Relaxed structures from a DFT study of Bi on Ge's site at the perfect screw dislocation in Ge (Fd-3m)

They can include metastable forms and reference structures, such as a clean host or a free molecule. Learned potentials proposed many of the starting structures, and made any amorphous part.

The defect in the dipole's cell (BiGe575, charge +1), relaxed in r2SCAN:
576
Lattice="21.2816 -19.7002 2.0054 20.7081 19.7002 -2.014 0 0 16.0607" pbc="T T T"
Ge 30.172 10.254 -1
Ge 27.836 9.487 -0.77
Ge 13.869 6.9 -0.662
Ge 13.876 9.358 -0.728
Ge 25.521 6.198 -0.558
Ge 16.192 10.202 -0.584
Ge 23.177 10.286 -0.564
Ge 16.195 12.662 -0.552
Ge 25.489 13.59 -0.603
Ge 18.555 6.138 -0.489
Ge 20.869 6.982 -0.477
Ge 20.859 9.442 -0.521
Ge 23.169 12.747 -0.511
Ge 18.509 13.506 -0.471
Ge 18.587 3.681 -0.343
Ge 18.486 15.964 -0.333
Ge 20.79 16.822 -0.309
Ge 14.189 -0.474 0.047
Ge 16.446 0.38 -0.035
Ge 40.815 0.404 0.011
Ge 20.721 19.277 -0.049
Ge 5.84 0.471 0.087
Ge 30.068 0.549 0.29
Ge 25.699 -3.677 0.382
Ge 14.113 -2.938 0.372
Ge 5.716 2.919 0.374
Ge 36.075 3.626 0.407
Ge 28 -2.814 0.474
Ge 33.758 2.763 0.533
Ge 8.049 3.669 0.628
Ge 11.825 -6.295 0.749
Ge 11.835 -3.875 0.668
Ge 8.046 6.148 0.729
Ge 30.454 -6.988 0.846
Ge 31.349 6.974 0.884
Ge 10.361 9.416 1.003
Ge 31.358 9.435 0.956
Ge 9.472 -6.986 1.087
Ge 32.875 -3.778 1.137
Ge 10.361 6.948 1.087
Ge 32.785 -6.235 1.202
Ge 28.993 6.291 1.217
Ge 12.698 10.186 1.233
Ge 28.98 3.873 1.292
Ge 26.677 10.291 1.29
Ge 7.066 -2.775 1.441
Ge 12.753 2.798 1.402
Ge 15.053 6.105 1.395
Ge 17.366 9.4 1.441
Ge 24.351 9.472 1.426
Ge 26.675 12.759 1.351
Ge 15.024 13.477 1.447
Ge 15.072 3.644 1.548
Ge 22.042 6.168 1.539
Ge 17.372 6.941 1.491
Ge 24.357 7.013 1.46
Ge 19.682 10.242 1.485
Ge 19.673 12.701 1.531
Ge 21.986 13.545 1.521
Ge 4.752 -3.642 1.566
Ge 35.15 -2.935 1.571
Ge 26.705 2.926 1.591
Ge 10.754 -0.567 1.673
Ge 19.76 2.857 1.7
Ge 22.066 3.708 1.678
Ge 21.955 16.003 1.667
Ge 34.974 -0.486 1.88
Ge 26.622 0.461 1.912
Ge 17.538 -0.454 2.033
Ge 24.366 -0.397 1.991
Ge 2.295 0.439 1.992
Ge 12.97 0.37 1.962
Ge 19.839 0.403 1.979
Ge 37.301 0.374 1.996
Ge 6.975 -0.341 2.117
Ge 20.041 -16.841 2.279
Ge 22.347 -15.987 2.3
Ge 22.222 -3.702 2.296
Ge 17.59 -2.91 2.274
Ge 24.524 -2.844 2.336
Ge 22.318 -13.53 2.434
Ge 19.948 -7.003 2.436
Ge 22.262 -6.159 2.444
Ge 15.284 -3.755 2.382
Ge 37.258 2.826 2.362
Ge 4.546 3.739 2.388
Ge 17.656 -12.766 2.479
Ge 24.632 -12.694 2.509
Ge 17.645 -10.304 2.529
Ge 24.623 -10.235 2.54
Ge 19.963 -9.463 2.483
Ge 15.298 -6.212 2.522
Ge 15.335 -13.606 2.574
Ge 26.926 -6.946 2.608
Ge 29.09 -3.722 2.608
Ge 10.625 -2.892 2.614
Ge 12.984 -9.496 2.738
Ge 26.939 -9.401 2.679
Ge 12.986 -7.046 2.743
Ge 32.546 3.645 2.673
Ge 29.27 -6.178 2.793
Ge 9.201 3.007 2.762
Ge 32.545 6.115 2.811
Ge 9.104 0.597 3.048
Ge 30.06 0.635 2.951
Ge 30.175 10.267 3.022
Ge 33.993 -7.059 3.233
Ge 8.299 -6.13 3.166
Ge 30.183 3.042 3.222
Ge 11.551 6.112 3.166
Ge 8.316 -3.655 3.285
Bi 31.604 -2.821 3.334
Ge 11.553 3.642 3.313
Ge 27.843 7.022 3.293
Ge 13.869 9.395 3.296
Ge 27.844 9.482 3.277
Ge 13.874 6.929 3.361
Ge 16.193 10.211 3.432
Ge 23.173 10.277 3.449
Ge 25.485 13.578 3.399
Ge 18.548 6.129 3.523
Ge 25.522 6.202 3.465
Ge 20.863 6.975 3.534
Ge 20.856 9.434 3.49
Ge 16.189 12.669 3.469
Ge 23.168 12.737 3.5
Ge 18.502 13.515 3.547
Ge 36.294 -3.766 3.592
Ge 3.549 -2.837 3.635
Ge 16.263 2.817 3.615
Ge 25.539 3.745 3.594
Ge 38.599 -2.91 3.697
Ge 23.235 2.893 3.708
Ge 18.575 3.67 3.667
Ge 18.478 15.975 3.688
Ge 20.783 16.827 3.711
Ge 38.538 -0.453 3.945
Ge 27.948 -0.341 3.868
Ge 3.381 -0.393 3.989
Ge 21 -0.422 4.018
Ge 16.307 0.371 3.986
Ge 23.283 0.438 3.99
Ge 34.006 0.411 4.038
Ge 40.84 0.403 3.996
Ge 20.698 19.281 3.994
Ge 13.988 -0.49 4.096
Ge 5.639 0.459 4.068
Ge 23.523 -16.808 4.279
Ge 18.865 -16.028 4.323
Ge 18.757 -3.732 4.299
Ge 21.061 -2.877 4.273
Ge 18.786 -6.19 4.438
Ge 25.705 -3.646 4.42
Ge 14.11 -2.938 4.386
Ge 5.714 2.921 4.391
Ge 36.087 3.665 4.438
Ge 18.832 -13.567 4.465
Ge 25.808 -13.504 4.519
Ge 21.149 -12.723 4.453
Ge 21.137 -10.262 4.493
Ge 23.456 -9.422 4.533
Ge 16.472 -7.029 4.517
Ge 23.443 -6.959 4.478
Ge 28.018 -2.776 4.535
Ge 31.737 -0.298 4.478
Ge 14.167 -12.784 4.631
Ge 16.478 -9.488 4.553
Ge 25.762 -6.113 4.573
Ge 11.778 -3.688 4.644
Ge 33.768 2.837 4.588
Ge 28.13 -12.69 4.692
Ge 14.163 -10.329 4.696
Ge 28.127 -10.232 4.704
Ge 11.78 -6.167 4.75
Ge 7.992 3.858 4.684
Ge 8.002 6.278 4.76
Ge 30.458 -6.987 4.889
Ge 31.357 6.954 4.89
Ge 30.459 -9.451 4.956
Ge 10.366 9.426 5.021
Ge 31.356 9.42 4.966
Ge 9.466 -6.967 5.113
Ge 10.357 6.965 5.095
Ge 32.825 -6.33 5.234
Ge 29.04 6.16 5.254
Ge 12.698 10.196 5.284
Ge 26.659 10.316 5.303
Ge 7.076 -2.817 5.421
Ge 12.764 2.759 5.449
Ge 29.039 3.682 5.365
Ge 15.053 6.088 5.408
Ge 24.345 9.471 5.442
Ge 26.658 12.771 5.37
Ge 32.934 -3.922 5.458
Ge 17.372 6.934 5.507
Ge 24.348 7.012 5.477
Ge 17.367 9.396 5.455
Ge 19.685 10.24 5.498
Ge 19.679 12.701 5.542
Ge 15.025 13.481 5.473
Ge 21.994 13.549 5.533
Ge 4.758 -3.662 5.566
Ge 35.176 -2.925 5.628
Ge 26.709 2.924 5.609
Ge 15.081 3.621 5.567
Ge 22.034 6.171 5.552
Ge 9.073 0.55 5.688
Ge 19.752 2.858 5.71
Ge 22.058 3.713 5.688
Ge 21.967 16.009 5.677
Ge 26.825 0.475 5.903
Ge 17.532 -0.457 5.998
Ge 35.2 -0.46 5.954
Ge 6.858 -0.388 5.981
Ge 24.506 -0.39 6.004
Ge 19.814 0.403 5.967
Ge 37.46 0.384 6.022
Ge 12.853 0.324 6.126
Ge 2.291 0.437 6.059
Ge 20.049 -16.843 6.29
Ge 22.356 -15.994 6.31
Ge 22.23 -3.691 6.32
Ge 17.582 -2.911 6.28
Ge 22.328 -13.534 6.447
Ge 15.278 -3.761 6.4
Ge 24.537 -2.835 6.375
Ge 37.286 2.829 6.372
Ge 4.543 3.74 6.401
Ge 17.665 -12.747 6.499
Ge 24.643 -12.692 6.524
Ge 17.652 -10.29 6.547
Ge 19.969 -9.452 6.502
Ge 19.955 -6.994 6.456
Ge 15.298 -6.218 6.529
Ge 22.27 -6.15 6.463
Ge 15.347 -13.579 6.603
Ge 24.631 -10.234 6.555
Ge 26.942 -6.953 6.62
Ge 9.202 2.874 6.629
Ge 12.978 -9.495 6.722
Ge 26.957 -9.419 6.688
Ge 12.977 -7.035 6.706
Ge 29.265 -3.667 6.659
Ge 32.513 3.647 6.727
Ge 29.267 -6.137 6.819
Ge 10.626 -3.021 6.777
Ge 32.525 6.122 6.839
Ge 30.172 10.253 7.031
Ge 10.725 -0.612 7.062
Ge 31.742 -0.591 7.058
Ge 8.278 -6.126 7.191
Ge 11.531 6.107 7.173
Ge 33.988 -7.048 7.311
Ge 8.276 -3.657 7.333
Ge 31.61 -3.014 7.26
Ge 11.513 3.634 7.295
Ge 27.832 7.035 7.259
Ge 13.879 9.353 7.306
Ge 27.837 9.485 7.262
Ge 30.201 2.886 7.393
Ge 13.87 6.896 7.369
Ge 16.194 10.202 7.447
Ge 25.49 13.59 7.426
Ge 18.556 6.137 7.54
Ge 25.522 6.196 7.472
Ge 20.86 9.441 7.508
Ge 23.177 10.286 7.466
Ge 16.196 12.663 7.483
Ge 23.17 12.747 7.518
Ge 36.316 -3.762 7.63
Ge 3.571 -2.841 7.639
Ge 16.282 2.824 7.64
Ge 25.532 3.739 7.613
Ge 20.869 6.982 7.553
Ge 18.51 13.506 7.561
Ge 38.611 -2.906 7.734
Ge 23.225 2.894 7.714
Ge 18.587 3.68 7.686
Ge 18.496 15.964 7.704
Ge 20.797 16.823 7.724
Ge 33.883 0.345 7.919
Ge 38.545 -0.453 8.017
Ge 3.522 -0.392 8.01
Ge 20.975 -0.421 8.006
Ge 27.85 -0.385 8.033
Ge 16.446 0.379 7.994
Ge 23.275 0.437 7.955
Ge 40.824 0.408 8.042
Ge 20.726 19.278 7.982
Ge 14.188 -0.475 8.077
Ge 5.84 0.471 8.116
Ge 23.518 -16.805 8.305
Ge 18.881 -16.016 8.335
Ge 18.746 -3.727 8.312
Ge 21.05 -2.875 8.287
Ge 25.744 -3.665 8.431
Ge 14.112 -2.938 8.402
Ge 30.054 0.571 8.364
Ge 5.716 2.92 8.404
Ge 36.083 3.634 8.441
Ge 18.844 -13.56 8.477
Ge 25.811 -13.502 8.544
Ge 21.158 -12.719 8.463
Ge 21.143 -10.261 8.506
Ge 23.46 -9.42 8.547
Ge 16.462 -7.029 8.535
Ge 23.446 -6.962 8.494
Ge 18.777 -6.186 8.452
Ge 16.473 -9.487 8.571
Ge 25.766 -6.126 8.586
Ge 28.063 -2.815 8.569
Ge 33.767 2.777 8.574
Ge 14.151 -12.77 8.652
Ge 14.146 -10.302 8.71
Ge 11.834 -3.876 8.698
Ge 8.049 3.669 8.658
Ge 28.124 -12.666 8.759
Ge 28.126 -10.212 8.75
Ge 11.825 -6.295 8.779
Ge 8.047 6.148 8.759
Ge 30.465 -6.973 8.895
Ge 31.35 6.975 8.917
Ge 30.463 -9.441 8.975
Ge 10.362 9.416 9.033
Ge 31.358 9.436 8.987
Ge 9.472 -6.986 9.117
Ge 10.362 6.949 9.116
Ge 32.779 -6.17 9.255
Ge 28.984 3.868 9.336
Ge 28.995 6.287 9.253
Ge 12.699 10.187 9.261
Ge 26.677 10.292 9.321
Ge 32.787 -3.687 9.375
Ge 12.753 2.797 9.432
Ge 15.055 6.1 9.424
Ge 26.675 12.76 9.381
Ge 7.066 -2.775 9.47
Ge 17.373 6.939 9.521
Ge 24.356 7.013 9.49
Ge 17.368 9.397 9.47
Ge 24.351 9.472 9.456
Ge 19.683 10.241 9.515
Ge 15.019 13.48 9.476
Ge 4.753 -3.642 9.595
Ge 35.121 -2.935 9.626
Ge 26.706 2.923 9.622
Ge 15.072 3.64 9.578
Ge 22.042 6.168 9.569
Ge 19.676 12.699 9.561
Ge 21.988 13.545 9.552
Ge 10.754 -0.568 9.703
Ge 19.759 2.858 9.73
Ge 22.065 3.709 9.708
Ge 21.962 16.002 9.698
Ge 35.009 -0.488 9.936
Ge 26.625 0.459 9.944
Ge 24.368 -0.397 10.022
Ge 2.298 0.44 10.023
Ge 12.97 0.369 9.992
Ge 19.837 0.404 10.009
Ge 37.321 0.38 10.03
Ge 17.537 -0.453 10.064
Ge 6.974 -0.341 10.147
Ge 20.047 -16.837 10.311
Ge 22.351 -15.982 10.33
Ge 22.228 -3.7 10.326
Ge 17.586 -2.91 10.305
Ge 15.281 -3.755 10.412
Ge 24.534 -2.844 10.367
Ge 37.264 2.828 10.396
Ge 4.547 3.74 10.418
Ge 22.323 -13.525 10.465
Ge 17.661 -12.761 10.51
Ge 24.637 -12.685 10.539
Ge 19.966 -9.46 10.513
Ge 19.95 -7.001 10.467
Ge 22.264 -6.157 10.474
Ge 15.34 -13.599 10.606
Ge 17.648 -10.301 10.56
Ge 24.633 -10.225 10.571
Ge 26.952 -6.923 10.641
Ge 15.298 -6.212 10.553
Ge 10.624 -2.893 10.645
Ge 26.95 -9.382 10.71
Ge 29.308 -3.653 10.703
Ge 32.546 3.649 10.707
Ge 12.984 -9.495 10.77
Ge 12.986 -7.045 10.773
Ge 29.29 -6.127 10.833
Ge 9.201 3.006 10.792
Ge 32.545 6.117 10.843
Ge 30.086 0.61 10.984
Ge 9.104 0.596 11.078
Ge 30.174 10.268 11.052
Ge 8.299 -6.129 11.196
Ge 11.551 6.11 11.195
Ge 33.989 -7.059 11.258
Ge 8.316 -3.655 11.315
Ge 30.193 3.018 11.26
Ge 11.553 3.64 11.342
Ge 27.842 7.024 11.324
Ge 13.872 9.386 11.317
Ge 27.844 9.484 11.308
Ge 31.616 -2.884 11.38
Ge 13.876 6.923 11.388
Ge 25.485 13.579 11.429
Ge 25.522 6.204 11.495
Ge 20.856 9.434 11.521
Ge 16.194 10.208 11.461
Ge 23.174 10.277 11.479
Ge 16.19 12.667 11.493
Ge 23.168 12.736 11.53
Ge 36.296 -3.761 11.624
Ge 16.263 2.817 11.646
Ge 25.537 3.747 11.622
Ge 18.548 6.129 11.554
Ge 20.863 6.975 11.564
Ge 18.504 13.513 11.576
Ge 38.602 -2.912 11.729
Ge 3.553 -2.837 11.665
Ge 23.233 2.894 11.738
Ge 18.575 3.67 11.698
Ge 18.487 15.973 11.713
Ge 20.789 16.826 11.74
Ge 27.959 -0.338 11.897
Ge 38.548 -0.454 11.978
Ge 3.382 -0.393 12.02
Ge 20.998 -0.421 12.048
Ge 16.307 0.371 12.017
Ge 23.281 0.44 12.017
Ge 40.846 0.403 12.028
Ge 20.699 19.279 12.026
Ge 13.988 -0.49 12.127
Ge 33.972 0.377 12.057
Ge 5.639 0.458 12.099
Ge 23.525 -16.807 12.31
Ge 18.754 -3.733 12.327
Ge 21.057 -2.877 12.297
Ge 31.753 -0.562 12.329
Ge 18.869 -16.025 12.355
Ge 25.732 -3.645 12.44
Ge 14.109 -2.938 12.417
Ge 5.714 2.921 12.421
Ge 18.835 -13.565 12.496
Ge 25.808 -13.504 12.549
Ge 21.152 -12.721 12.483
Ge 21.139 -10.26 12.523
Ge 16.471 -7.03 12.548
Ge 23.446 -6.957 12.507
Ge 18.784 -6.19 12.467
Ge 28.048 -2.778 12.544
Ge 36.071 3.648 12.468
Ge 16.478 -9.489 12.584
Ge 23.458 -9.419 12.563
Ge 25.766 -6.111 12.599
Ge 33.752 2.805 12.614
Ge 14.167 -12.785 12.662
Ge 28.129 -12.69 12.722
Ge 14.163 -10.329 12.726
Ge 28.128 -10.233 12.733
Ge 11.777 -3.688 12.675
Ge 7.992 3.857 12.714
Ge 11.78 -6.167 12.781
Ge 8.001 6.276 12.789
Ge 30.467 -6.993 12.907
Ge 31.356 6.955 12.92
Ge 30.458 -9.453 12.986
Ge 10.365 9.42 13.046
Ge 31.355 9.421 12.996
Ge 9.466 -6.966 13.144
Ge 10.356 6.961 13.124
Ge 32.821 -6.304 13.246
Ge 32.843 -3.883 13.3
Ge 29.04 6.159 13.282
Ge 12.699 10.187 13.299
Ge 26.658 10.318 13.333
Ge 29.039 3.68 13.389
Ge 15.052 6.089 13.438
Ge 26.658 12.773 13.401
Ge 7.077 -2.816 13.453
Ge 12.764 2.759 13.48
Ge 17.371 6.934 13.537
Ge 24.347 7.013 13.507
Ge 17.366 9.396 13.484
Ge 24.344 9.472 13.473
Ge 19.685 10.24 13.529
Ge 15.024 13.476 13.497
Ge 4.76 -3.662 13.598
Ge 35.118 -2.94 13.628
Ge 26.706 2.928 13.636
Ge 15.08 3.622 13.598
Ge 22.033 6.172 13.583
Ge 19.679 12.7 13.572
Ge 21.994 13.548 13.563
Ge 9.073 0.55 13.719
Ge 19.751 2.859 13.741
Ge 22.057 3.714 13.718
Ge 21.967 16.009 13.708
Ge 26.821 0.48 13.92
Ge 17.532 -0.457 14.029
Ge 35.192 -0.478 13.966
Ge 6.858 -0.388 14.012
Ge 24.504 -0.388 14.03
Ge 19.814 0.403 13.997
Ge 37.449 0.376 14.045
Ge 2.291 0.436 14.091
Ge 12.853 0.325 14.157
Ge 20.051 -16.844 14.32
Ge 22.356 -15.994 14.341
Ge 22.226 -3.692 14.339
Ge 17.581 -2.911 14.31
Ge 15.278 -3.761 14.43
Ge 24.532 -2.837 14.38
Ge 37.28 2.821 14.399
Ge 4.542 3.737 14.431
Ge 22.327 -13.535 14.478
Ge 17.659 -12.755 14.529
Ge 19.966 -9.455 14.531
Ge 19.952 -6.997 14.485
Ge 22.267 -6.151 14.489
Ge 15.34 -13.592 14.633
Ge 24.642 -12.695 14.554
Ge 17.648 -10.296 14.577
Ge 24.628 -10.237 14.585
Ge 26.94 -6.96 14.645
Ge 15.298 -6.218 14.56
Ge 26.955 -9.425 14.716
Ge 12.977 -7.036 14.737
Ge 29.254 -3.677 14.671
Ge 9.202 2.873 14.66
Ge 32.507 3.642 14.749
Ge 12.978 -9.496 14.753
Ge 29.264 -6.145 14.831
Ge 10.627 -3.021 14.809
Ge 32.523 6.117 14.867
Ge 31.721 -0.605 14.97
Ge 10.725 -0.612 15.093
Ge 8.278 -6.125 15.222
Ge 31.608 -3.02 15.192
Ge 11.53 6.107 15.203
Ge 33.992 -7.061 15.303
Ge 11.513 3.634 15.326
Ge 27.831 7.038 15.285
Ge 8.277 -3.656 15.365
Ge 30.197 2.879 15.416
Ge 36.309 -3.766 15.617
Ge 25.531 3.74 15.641
Ge 38.606 -2.909 15.747
Ge 3.571 -2.841 15.671
Ge 16.282 2.826 15.672
Ge 23.225 2.894 15.744
Ge 33.848 0.329 15.909
Ge 38.533 -0.458 16.043
Ge 3.523 -0.393 16.042
Ge 20.975 -0.422 16.036
Ge 23.274 0.437 15.983
Ge 27.841 -0.372 16.054
Ge 23.516 -16.807 16.336
Ge 18.748 -3.728 16.34
Ge 21.052 -2.876 16.312
Ge 18.876 -16.022 16.364
Ge 18.84 -13.565 16.507
Ge 21.153 -12.723 16.493
Ge 21.138 -10.266 16.536
Ge 23.437 -6.968 16.521
Ge 18.776 -6.187 16.482
Ge 25.808 -13.506 16.574
Ge 16.471 -9.49 16.6
Ge 23.454 -9.427 16.576
Ge 16.462 -7.031 16.565
Ge 25.757 -6.137 16.608
Ge 14.148 -12.774 16.681
Ge 14.144 -10.306 16.74
Ge 28.122 -12.672 16.788
Ge 28.121 -10.219 16.778
Ge 30.46 -9.454 17.002
